Crystal	System	Functional	Remark	Bond dissociation energy (BDE) at 0 K [eV]
the gas-phase dissociation InMe2(NC4H8) → InMe(NC4H8) + CH3	ligand: pyrrolidino	ωB97M-V//ωB97X-D3(BJ)	not checked against measurements	2.79